First-principles data

hybrid DFT (HSE06) gives the Mo_Ga defect in cubic GaP (total spin moment of 1 μB in the 0 charge state and 0 μB in the -1 charge state) (remark: such energies were too low in their lab check) a vertical emission energy for radiative electron capture at charge state 0 of 0.72 eV, an E_opt (vertical), electron photoionization to the conduction band from charge -1 of 0.89 eV, a vertical emission energy for radiative hole capture at charge state -1 of 1.37 eV and a vertical photoionization energy for hole emission from charge state 0 of 1.54 eV.